{"formula": "orthorhombic HfO₂", "sg": "Pca2₁", "case": "substitutional W on the Hf site, spin-1 center in the -2 charge state, symmetry close to C1", "xc": "PBEsol on HSE06 geometries", "remark": "this charge is never the stable one; the electron may be partly the host's own", "spin population summed over all Hf atoms [electrons]": 0.14, "spin population summed over all O atoms [electrons]": 0.48, "spin population summed over all W atoms [electrons]": 1.39}